We ran PBEsol on As4 Ca1 In2 Sr2 (C2/m) and found that its heat of formation is -0.81 eV/atom.
When Ca1 H1 N1 Sr1 (Imma) is calculated with PBEsol, the heat of formation is -0.79 eV/atom.
When Cu3 Sb1 Sn1 (P2$_1$/m) is calculated with PET-OMat-S (machine-learned potential), the heat of formation is 0.05 eV/atom.
We ran r2SCAN on Al3 Ru5 Ti2 (P2/m) and found that its heat of formation is -0.81 eV/atom.
When Cu3 Ti1 (P6$_3$/mmc) is calculated with optB86b-vdW (remark: doubtful: it includes the strain energy of another functional's geometry), the heat of formation is -0.02 eV/atom.
We ran HSE06 on Ag2 Cl6 Zr1 (R$\bar{3}$) and found that its heat of formation is -1.36 eV/atom.
When distrontium cerate (Pbam) is calculated with HSE06, the heat of formation is -3.21 eV/atom.
We ran SCAN on BaCaAs2 (P-62m) (remark: doubtful: it includes the strain energy of another functional's geometry) and found that its heat of formation is -1.22 eV/atom.
When Cd3 Cl2 O2 (P2$_1$/c) is calculated with r2SCAN, the heat of formation is -1.30 eV/atom.
We ran MACE-MPA-0 (machine-learned potential) on ordered Ta$_{0.75}$Nb$_{0.25}$Co$_3$ (Im$\bar{3}$m) and found that its heat of formation is -0.22 eV/atom.
When Ca1 In4 O9 Sr2 (R32) is calculated with PBEsol, the heat of formation is -2.09 eV/atom.
We ran vdW-DF3-opt1 on Ca3Hg2P4 (C2/m) (remark: doubtful: it includes the strain energy of another functional's geometry) and found that its heat of formation is -0.75 eV/atom.
When Ag1 In1 S1 Te1 (Cc) is calculated with PBEsol, the heat of formation is -0.31 eV/atom.
When DyCd2 (P6/mmm) is calculated with SCAN+rVV10 (remark: doubtful: it includes the strain energy of another functional's geometry), the heat of formation is -0.44 eV/atom.
When Ba2SrAl2As4 (C2/m) is calculated with r2SCAN+D3(BJ) (remark: doubtful: it includes the strain energy of another functional's geometry), the heat of formation is -1.16 eV/atom.
We ran PBEsol on CdHg3S4 (P-43m) and found that its heat of formation is -0.33 eV/atom.
We ran PET-OMAD-S (machine-learned potential) on Ge1 Nb1 Te4 (Cmc2$_1$) (remark: doubtful: it includes the strain energy of another functional's geometry) and found that its heat of formation is -0.25 eV/atom.
We ran PBEsol on Hf3Zr3GeSi2 (P-62m) and found that its heat of formation is -0.69 eV/atom.
When Ag2 Ge1 S4 Sr1 (Pmn2$_1$) is calculated with SevenNet-l3i5 (machine-learned potential), the heat of formation is -0.72 eV/atom.
When Hf1 Ni1 Sc1 (Pnma) is calculated with mBEEF (remark: doubtful: it includes the strain energy of another functional's geometry), the heat of formation is -0.41 eV/atom.
We ran PBEsol on Nb2 Rh1 V3 (P6$_3$/mmc) and found that its heat of formation is -0.23 eV/atom.
When Ir2 Pd1 Si2 (P4/mbm) is calculated with mBEEF (remark: doubtful: it includes the strain energy of another functional's geometry), the heat of formation is -0.54 eV/atom.
We ran r2SCAN on Fe2 Mn1 Ni2 Pt1 (Pm) and found that its heat of formation is -0.21 eV/atom.
When CoPt3Ni3 (Imm2) is calculated with TM (remark: doubtful: it includes the strain energy of another functional's geometry), the heat of formation is -0.05 eV/atom.
We ran LDA on Al2 Cu2 Rh1 (P4/m) and found that its heat of formation is -0.44 eV/atom.
We ran PET-OMat-S (machine-learned potential) on Al2 Ni1 Tb1 (Cmcm) and found that its heat of formation is -0.64 eV/atom.
When O1 Ti3 Zn2 (P4$_1$32) is calculated with LDA (remark: doubtful: it includes the strain energy of another functional's geometry), the heat of formation is -1.25 eV/atom.
When Cs3K3H4F2 (C2) is calculated with PBEsol, the heat of formation is -1.01 eV/atom.
When Cs2SeTeS (Cc) is calculated with WC (remark: doubtful: it includes the strain energy of another functional's geometry), the heat of formation is -0.77 eV/atom.
We ran PET-MAD-S 1.6 (machine-learned potential) on Lu4 Pd3 Pt1 Si4 (C2) and found that its heat of formation is -1.00 eV/atom.
We ran r2SCAN+D3(BJ) on orthorhombic copper germanate (Pmma) and found that its heat of formation is -1.39 eV/atom.
When SrPdAl3 (I4mm) is calculated with optB86b-vdW (remark: doubtful: it includes the strain energy of another functional's geometry), the heat of formation is -0.56 eV/atom.